compound	space group	case	method	remark	result
amorphous ternary oxide containing indium and zinc in a mole ratio of 2 to 1	-	Zn atom (bonded to 5 O at 1.96 to 2.33 Å), quenched structure 8, no defects	LAK on r2SCAN geometries	such values missed their lab check; a learned potential made the glass	⁶⁷Zn quadrupolar coupling constant C_Q -22.1 MHz
cubic SrTiO3 (Pm-3m) with H on 4.17% of the O sites (2.1×10²¹ cm⁻³)	-	periodic array of neutral dopants, at the undoped r2SCAN lattice, no spin-orbit coupling	LAK on r2SCAN geometries	not checked against measurements	band velocity at the Fermi surface normalized to the undoped band's (corrected for the dopant array's band folding) 0.80; retained spectral weight (unfolded band, Fermi surface) 96 %; H character of the band at the Fermi surface 0.0 %; contribution of the replaced host atom to the band at the Fermi surface before doping 0.1 %
second transition state in the aqueous cleavage of the Ge-O bond of Ge(OH)F2-OSiH3 (a cluster model of SiGe's oxide) by water	-	3 further explicit waters, in pure water, associative path; at this point: Ge-O forms	ωB97M-V/SMD//B3LYP-D4	-	Ge–O(leaving group) Wiberg bond index 0.70; IAO charge on the central Ge atom 1.81 e; IAO partial charge of the leaving oxygen atom -0.99 e; Wiberg bond index of the forming Ge–O bond 0.07
the reaction Ir(MeCp)(cod)* → Ir(cyclo[CCH2CH2CHCHCH2CH2CH])(MeCp)* + H* on Ir(111) precovered with 5.0 O per nm²	-	1.61 nm² cell, cod: 1,5-cyclooctadiene	r2SCAN+rVV10//rev-vdW-DF2	this method puts whole depositions too far uphill; an adsorbate's ring lies on the surface, and has nearly left its metal	energy of reaction with all species adsorbed separately -2.17 eV
interstitial H near the interface of Si3N4 on the polar faces of Al0.25Ga0.75N	-	0.1 Å into the amorphous Si3N4 from interface 2, the N face, (000-1), of Al0.25Ga0.75N against Si3N4, bonded to 1 N at charge +1, bonded to 1 Si at charge -1	HSE	one site in one model; a metastable level; the H stays a proton, with its electrons on the stack's own atoms; this method missed its lab check	thermodynamic charge-state transition energy (0/-1) measured from the valence band top of amorphous Si3N4 2.18 eV; EC − Et (0/-1, a-Si3N4) 2.27 eV
reaction of SiCl3OH with H2O to form SiCl2(OH)2 and HCl in the gas phase	-	-	ωB97M-V//ωB97X-D3(BJ)	-	quantum tunnelling correction factor at 100 °C from the Eckart model for the highest transition state 1; quantum tunnelling correction factor at 200 °C from the Eckart model for the highest transition state 1; quantum tunnelling correction factor at 300 °C from the Eckart model for the highest transition state 1; quantum tunnelling correction factor at 400 °C from the Eckart model for the highest transition state 1
amorphous InGaZnO_x (In/Ga/Zn molar ratio 3/1/1)	-	Zn atom (bonded to 4 O; 2.09 Å from the defect) at an O vacancy (charge +2; the missing O was bonded to 3 In and 1 Zn; nearest metals Zn at 2.1 Å, In at 2.3 Å, In at 2.4 Å, In at 2.6 Å and Ga at 3.8 Å)	LAK on r2SCAN geometries	such values missed their lab check; a learned potential made the glass	⁶⁷Zn quadrupolar coupling constant C_Q -28.4 MHz
wurtzite GaN	P63mc	P on N's site next to interstitial N, charge 0, spin 1/2, about Cs symmetry	DD-PBE0 on HSE06 geometries	-	total spin population on the Ga atoms 0.08 electrons; total spin population on the N atoms 0.33 electrons; total spin population on the P atoms 0.59 electrons
bimolecular gas-phase insertion step SiF2 + CuI → Cu(SiF2I)	-	-	r2SCAN-D4//ωB97X-D3(BJ)	the same calculation in ωB97M-V missed its lab check on activation energies; part of the path wasn't followed, so the barrier may be higher	ΔH‡ (298 K, singlet, vs. separated reactants) -120.1 kJ mol⁻¹
Nb_5 cluster on α-cristobalite SiO2(101) (2.4 OSiMe3/nm², 2.4 OH/nm²)	-	unreacted with the surface	GGA-PBEsol	the same calculation in r2SCAN+rVV10 missed its lab check; may include a change of the surface itself; an atom lies within the surface; the two forms lie at unlike depths, so it's no preference of shape; rests on an intact structure that is metastable against reacting with the surface; the flat form isn't level	total energy difference, heaped or upright configuration minus flat-lying configuration -1.90 eV
gaseous Zr(vinyl)(NMe2)3	-	name: tris(dimethylamido)(vinyl)zirconium	binary-encounter-Bethe (BEB) theory on Hartree-Fock orbitals with an ωB97M-V threshold	not checked against measurements	total electron-impact ionization cross section Q_ion(8 eV) 0.0423 Å²; total electron-impact ionization cross section Q_ion(10 eV) 1.03 Å²; total electron-impact ionization cross section Q_ion(12 eV) 2.62 Å²; total electron-impact ionization cross section Q_ion(15 eV) 5.58 Å²; total electron-impact ionization cross section Q_ion(20 eV) 12.3 Å²; total electron-impact ionization cross section Q_ion(30 eV) 22.5 Å²
GeO2 film on the Ge(001) substrate in model 2	-	Ge atom (bonded to 5 O at 1.78 to 1.88 Å; 1.9 Å from the defect's centre; 5.0 Å into the amorphous GeO2 from the interface) at an O dangling bond (backed by one Ge) (charge -1; 4.4 Å into the amorphous GeO2 from the interface) in a stack	PBEsol ΔSCF on HSE06 geometries	atoms' shifts narrowly missed their lab check; one small model of the interface; includes this model's interface dipole	Ge 2p binding energy minus its mean over interior atoms of the germanium without the defect 0.92 eV; Ge 2p initial-state shift with respect to the average binding energy in the interior of the germanium without the defect -0.95 eV; final-state shift ΔEFS(Ge 2p) from the mean line inside defect-free Ge 1.87 eV
YAl3N4	Cm	interstitial Ru, an ordered alloy, in the growth that favours it most, with chemical potentials relative to the elements of 0 eV for Ru	r2SCAN with HSE06 band edges	a lower state may be missing; the guest may have taken a host atom's site; not checked against measurements	formation energy E_f of the defect with charge +1 for a Fermi level at the top of the valence band 1.43 eV
dissociation of adsorbed Rh(hfac)(CO)2 into adsorbed Rh(CF3C(O)CC(CF3)O)(CO)2 and adsorbed H on Rh(211) carrying 5.6 preadsorbed NH per nm²	-	1.78 nm² cell, hfac: hexafluoroacetylacetonate	r2SCAN+rVV10//rev-vdW-DF2	the same calculation in rev-vdW-DF2 missed its lab check on clean surfaces' barriers; the slab's lower magnetic state isn't used; it binds differently on the clean surface	change in transition-state energy from the clean surface, with both energies relative to the gas 1.31 eV
amorphous InGaZnO_x (In/Ga/Zn molar ratio 4/1/1)	-	O atom (bonded to 2 In and 1 Ga at 1.83 to 2.12 Å), quenched structure 6, no defects	r2SCAN with semicore states	such values missed their lab check; a learned potential made the glass	¹⁷O NMR quadrupolar coupling parameter C_Q 6.26 MHz
amorphous In-Ga-Zn oxide (In:Ga:Zn = 2:1:2)	-	O atom (bonded to 1 In and 2 Zn; 2.99 Å from the defect) at an O vacancy (charge 0; the missing O was bonded to 2 In and 1 Zn; nearest metals In at 1.9 Å, Zn at 2.3 Å, Zn at 2.6 Å, In at 2.7 Å and Zn at 3.2 Å)	r²SCAN	not checked against measurements; a learned potential made the glass; it may ionize in a larger cell; with the core hole its sign may differ	initial-state O 1s core-level shift (CLS) from the mean O binding energy in the defect-free film 0.21 eV; ΔEB(O 1s, initial state) with respect to the same site in the defect-free cell -0.03 eV
Ge(111) with each topmost Ge atom capped by a single H	-	band of the bend of GeH bonded to three Ge (18 modes per cell), cell area 1.2 nm²	r2SCAN+rVV10	not checked against measurements	IR intensity per cell with the field normal to the surface 0.0 km/mol
first transition state in the aqueous cleavage of the Si-H bond of Si(SiH3)F2-H (a cluster model of silicon) by water (helped by NH3)	-	3 further explicit waters, etchant at 1 mol/L, associative path; at this point: Si-O forms and 2 H transfers	ωB97M-V/SMD//B3LYP-D4	-	Si–H(leaving group) Wiberg bond index 0.86; IAO charge on the central Si atom 1.31 e; IAO partial charge of the leaving hydrogen atom -0.21 e; Wiberg bond index of the forming Si–O bond 0.40
amorphous ternary oxide containing gallium and zinc in a mole ratio of 1 to 1	-	O atom (bonded to 1 Ga and 2 Zn; to 2 Ga and 1 Zn without the defect; 3.76 Å from the defect) at interstitial H (charge -1; as a hydroxyl; nearest metals Ga at 2.4 Å, Ga at 2.6 Å, Zn at 2.7 Å, Ga at 2.8 Å and Ga at 2.8 Å)	LAK on r2SCAN geometries	such values missed their lab check; a learned potential made the glass; metals trap two of the electrons	¹⁷O NMR quadrupolar coupling parameter C_Q 4.58 MHz
HfAl2O5 (amorphous)	-	reaction Hf-O + H2 → Hf-H + H-O of one molecule with one Hf-O bond, avg. over 3 typical bond sites	rev-vdW-DF2 on r2SCAN+rVV10 geometries	barely checked against measurements; a learned potential made the glass; probably about 0.2 eV too low, to judge by coupled cluster on molecules; the search is unsure in glasses with a metal; at some sites the attacked bond doesn't fully break	energy of the transition state with respect to the separated reactants (free molecule and glass) 2.49 eV
monoclinic zirconium oxide	P21/c	Ru on the Zr site, charge +2, spin 1, about C1 symmetry, nucleus: Ru with 7 O at 1.84 to 2.15 Å, part of the defect and with the most spin	PBEsol on HSE06 geometries	not checked against measurements; the ground state is unsure	CQ(¹⁰¹Ru) 110 MHz
SiO2 on Si(111)	-	Si atom (bonded to 4 O at 1.59 to 1.65 Å; 4.0 Å from the defect's centre; 2.2 Å into the amorphous SiO2 from the interface) at an O dangling bond (backed by one Si) (charge +1; 4.2 Å into the amorphous SiO2 from the interface) in a stack	HSE06 ΔSCF	atoms' shifts narrowly missed their lab check; one small model of the interface; atoms move off their sites; the defect has rebonded away from its first site; the frozen core made Si's shifts 12% too large in test molecules; not converged with the cell's size	Si 2p core-level shift relative to the same atom in the defect-free structure 0.43 eV
a-Al2O3 (7.2 OH/nm²)	-	Ta atom (bonded to 4 N, and to O of the surface) of intact adsorbed Ta(NtBu)(NEt2)3, coverage = 0.45/nm2	HSE06 ΔSCF on r2SCAN+rVV10 geometries	not checked against measurements; one small patch, and a learned potential made the glass; the surface is metastable, as it has a lower form; at best metastable, as a reacted form is lower; less sure for a transition metal in a compound	core-level Ta 4f7/2 binding-energy shift (relative to Ta bonded to 4 N in gaseous Ta(NtBu)(NEt2)3) -0.03 eV
amorphous ternary oxide containing indium and zinc in a mole ratio of 1 to 1	-	O atom (bonded to 2 In and 2 Zn; 1.84 Å from the defect) at interstitial H (charge +1; as a hydroxyl; nearest metals In at 2.4 Å, Zn at 2.4 Å, In at 2.7 Å, Zn at 2.7 Å and In at 2.7 Å)	r²SCAN	not checked against measurements; a learned potential made the glass; without the cell's charged background, about 0.2 eV higher per unit of positive charge; with the core hole its sign may differ	initial-state O 1s core-level shift (CLS) from the mean O binding energy in the defect-free film -0.38 eV; ΔEB(O 1s, initial state) with respect to the same site in the defect-free cell 0.21 eV